{"formula": "Y2Se", "sg": "Cmcm", "xc": "r²SCAN+rVV10", "product of resistivity and electron mean free path along the least favourable axis [×10⁻¹⁶ Ω m²]": 34.4}
{"formula": "orthorhombic Ta2Pd3Se8", "sg": "Pbam, #55", "xc": "r2SCAN", "E_hull [meV/atom]": 0.0, "cohesion energy [eV per atom]": 4.44, "volumetric mass density [g/cm³]": 7.12, "ΔEf with SOC [eV per atom]": -0.710}
{"formula": "tetragonal LaMg2GaGe", "sg": "I4mm, #107", "xc": "r2SCAN", "unscreened intraband plasma energy [eV]": 3.75, "minimum Drude plasma frequency over polarization directions [eV]": 3.33, "position of the lowest plasmon resonance [eV]": 13.14, "absorptance averaged over the solar spectrum in the opaque limit [%]": 44, "daylight transmission at 10 nm thickness [%]": 26, "width of the hyperbolic region [eV]": 0.00}
{"formula": "orthorhombic IrPd2Al2", "sg": "Cmmm, #65", "xc": "r2SCAN", "DOS at EF with SOC [per eV per atom]": 0.17}
{"formula": "orthorhombic Ca3Ni2Ga3", "sg": "Cmcm, #63", "xc": "r2SCAN", "Ni 3d electron count per atom (filled states)": 9.0, "occupied Ni 3d band centre relative to EF [eV]": -1.75, "Ga 4s electron count per atom (filled states)": 1.5, "occupied Ga 4s band centre relative to EF [eV]": -6.18, "Ga 4p electron count per atom (filled states)": 2.8, "occupied Ga 4p band centre relative to EF [eV]": -2.08}
{"formula": "Y2Pd2Cu3", "sg": "C2/m", "xc": "r2SCAN", "E_f [eV per atom]": -0.50}
{"formula": "trigonal HgTeF6", "sg": "P-31c, #163", "xc": "r2SCAN", "ΔE(VB1–VB2) [eV]": 0.52}
{"formula": "orthorhombic NiVO4", "sg": "Imma, #74", "xc": "r²SCAN+U", "Ni 3d electron count per atom (filled states)": 8.0, "occupied Ni 3d band center relative to the valence band maximum [eV]": -3.70, "V 3d electron count per atom (filled states)": 2.9, "occupied V 3d band center relative to the valence band maximum [eV]": -4.02, "O 2p electron count per atom (filled states)": 4.8, "occupied O 2p band center relative to the valence band maximum [eV]": -3.28}
{"formula": "monoclinic Sc2Rh2Ga3", "sg": "C2/m, #12", "xc": "r2SCAN", "single-crystal elastic constant C44 [GPa]": 81.1, "single-crystal elastic constant C55 [GPa]": 64.1, "single-crystal elastic constant C66 [GPa]": 32.1, "single-crystal elastic constant C15 [GPa]": 5.1, "single-crystal elastic constant C25 [GPa]": -9.2, "single-crystal elastic constant C35 [GPa]": 29.5}
{"formula": "cubic ordered In0.25Al0.75Sb", "sg": "P-43m, #215", "xc": "r²SCAN+rVV10", "Sb 5p electron count per atom (filled states)": 3.6, "occupied Sb 5p band center relative to the valence band maximum [eV]": -2.56}
{"formula": "monoclinic AgBiSn2Se4", "sg": "P2/m, #10", "xc": "r²SCAN+rVV10", "L* value": 80, "a*": 2, "color parameter b*": 3, "chroma (C*ab)": 3}
{"formula": "tetragonal YHf4Rh5", "sg": "P4/mmm, #123", "xc": "r2SCAN", "Y 4d electron count per atom (filled states)": 2.0, "occupied Y 4d band centre relative to EF [eV]": -2.26, "Hf 5d electron count per atom (filled states)": 2.8, "occupied Hf 5d band centre relative to EF [eV]": -3.34, "Rh 4d electron count per atom (filled states)": 8.3, "occupied Rh 4d band centre relative to EF [eV]": -3.25}
{"formula": "rhombohedral FeNi2Al4", "sg": "R-3m, #166", "xc": "r2SCAN", "shear elastic modulus [GPa]": 91.6, "Young's modulus [GPa]": 225, "Poisson's ratio (μ)": 0.23, "volumetric mass density [g/cm³]": 5.08, "bulk modulus B [GPa]": 139, "universal anisotropy index A^U": 0.04}
{"formula": "MgCd7O8", "sg": "P3m1", "xc": "r²SCAN+SOC", "SOC-induced valence-band spin splitting [meV]": 0.00, "k-linear spin-splitting coefficient of the valence band [eV Å]": 0.07, "conduction band spin-splitting energy [meV]": 0.00}
{"formula": "monoclinic WBr2Cl2", "sg": "C2/m, #12", "xc": "r²SCAN+U+rVV10", "NN W–Cl separation [Å]": 2.32, "NN W–Br separation [Å]": 2.58}
{"formula": "orthorhombic Ca3Ag3Zn8", "sg": "Immm, #71", "xc": "r2SCAN", "single-crystal elastic constant C44 [GPa]": 24.5, "single-crystal elastic constant C55 [GPa]": 26.6, "single-crystal elastic constant C66 [GPa]": 39.8}
{"formula": "rhombohedral KIO3", "sg": "R3c, #161", "xc": "r2SCAN", "in-plane (ab) electron effective mass [m0]": 0.66, "me* along c [m0]": 0.63}
{"formula": "hexagonal LaY5In3", "sg": "P6_3/mcm, #193", "xc": "r2SCAN", "average lanthanum spin moment with its induced spin polarisation included [Bohr magnetons]": 2.6}
{"formula": "monoclinic ZnIn6Ga3", "sg": "P2_1/c, #14", "xc": "r2SCAN", "ωp [eV]": 5.34, "Fermi velocity vF (rms) [×10⁵ m/s]": 8.27, "figure of merit ρ0λ [×10⁻¹⁶ Ω m²]": 15.3, "ωp,min [eV]": 5.05, "highest plasma frequency ωp in any direction [eV]": 5.72, "ρ0λ along the best axis [×10⁻¹⁶ Ω m²]": 13.6}
{"formula": "trigonal AgAsTeO6", "sg": "P-31c, #163", "xc": "r2SCAN", "principal component of the electric field gradient at the silver site [×10²¹ V/m²]": -3.85, "asymmetry parameter of the electric field gradient at Ag": 0.00, "principal component of the electric field gradient at the arsenic site [×10²¹ V/m²]": 1.69, "asymmetry parameter of the electric field gradient at As": 0.00, "abs(CQ) for As [MHz]": 12.7, "highest As NQR frequency [MHz]": 6.37}
{"formula": "triclinic Cu9Ti2O6(B2O5)2(BO3)2", "sg": "P-1, #2", "xc": "r²SCAN+U", "magnetic moment per atom [μB per atom]": 0.00}
{"formula": "tetragonal La2FeGa2Ge4", "sg": "I4/mmm, #139", "xc": "r2SCAN", "E_f [eV per atom]": -0.47}
{"formula": "Ca2ZrSe4", "sg": "Pbam", "xc": "r²SCAN+rVV10", "electron effective mass m* [m0]": 0.69}
{"formula": "B20 CoSi", "xc": "r2SCAN", "wavelength of the dip in reflectivity [nm]": 610, "reflectance R(λ_dip) [%]": 41}
{"formula": "cubic MgCuAuIn", "sg": "F-43m, #216", "xc": "r2SCAN", "DOS at EF with SOC [per eV per atom]": 0.23}
{"formula": "AgAu6Zn2", "sg": "C2/m", "xc": "r2SCAN", "product of resistivity and electron mean free path along the least favourable axis [×10⁻¹⁶ Ω m²]": 12.4}
{"formula": "orthorhombic Mn3C2", "sg": "Pnma, #62", "xc": "r2SCAN", "shear elastic modulus [GPa]": 136, "Young's modulus [GPa]": 325, "Poisson's ratio (μ)": 0.20, "volumetric mass density [g/cm³]": 6.85, "bulk modulus B [GPa]": 177, "universal anisotropy index A^U": 0.19}
{"formula": "Pt12In3Bi", "sg": "P4/mmm", "xc": "r2SCAN", "Fermi-level density of states [per eV per atom]": 0.53}
{"formula": "trigonal BaPuTiO6", "sg": "P-31c, #163", "xc": "r²SCAN+U", "local magnetic moment on Pu [Bohr magnetons]": 2.13, "local magnetic moment on O [Bohr magnetons]": -0.09}
{"formula": "orthorhombic La2Ga", "sg": "Pnma, #62", "xc": "r2SCAN", "L* value": 83, "a*": -1, "color parameter b*": 0.00, "chroma (C*ab)": 1}
{"formula": "monoclinic Mg3RhBi", "sg": "Pm, #6", "xc": "r2SCAN", "ε2^inter(3 eV)": 12, "ε2^inter(5 eV)": 6.0}
{"formula": "Au2SnAs", "sg": "R-3m", "xc": "r2SCAN", "ε′(633 nm)": -28, "Im(ε) at 633 nm": 23}